Computed values

| crystal | symmetry | functional | remark | ΔE_mix vs. Fm-3m PbSe and Fm-3m SnSe [meV per atom] |
|---|---|---|---|---|
| SnPb3Se4 | Pm-3m | DFT-LDA | doubtful: the cell and its end members may not have kept one structure | 2.756 |